Calculated properties

Formula	Space group	Case	Functional	Result
Ti2IrPdCu2Al2	P-4m2	lithium on the palladium site, 1 out of 4	HSE06	density of states within about 0.4 eV of the Fermi energy 0.392 states/eV per atom
LaYPd2	P4/mmm	-	PBEsol	density of states within about 0.4 eV of the Fermi energy 0.796 states/eV per atom
Ga3Al3N4As2	P3m1	tin on the aluminum site (next to 3 N), 1 out of 9	PBEsol	density of states within about 0.4 eV of the Fermi energy 0.104 states/eV per atom
TiCoSi4	R-3m	Al substituting for Si (6-fold site), 1 in 16	LDA	density of states within about 0.4 eV of the Fermi energy 0.371 states/eV per atom
Zr2PdAu	P4/mmm	copper on the gold site, 1 out of 8	r2SCAN	density of states within about 0.4 eV of the Fermi energy 0.966 states/eV per atom
Ba2CaAu	P4/mmm	-	r2SCAN	density of states within about 0.4 eV of the Fermi energy 0.983 states/eV per atom
D019 Fe3Ga	P63/mmc	Pt substituting for Fe, 8.33% Pt	N12	density of states within about 0.4 eV of the Fermi energy 0.801 states/eV per atom; spin polarization around the Fermi energy -33.99 %; net magnetic moment of the simulation cell (spin only) 24.51 μB; highest spin moment of any atom 2.303 μB
A-site-ordered perovskite CaMn3V4O12	-	iron on the vanadium site, 1 out of 8	r2SCAN	density of states within about 0.4 eV of the Fermi energy 0.341 states/eV per atom; spin polarization around the Fermi energy 60.91 %; net magnetic moment of the simulation cell (spin only) 40.98 μB; highest spin moment of any atom 4.021 μB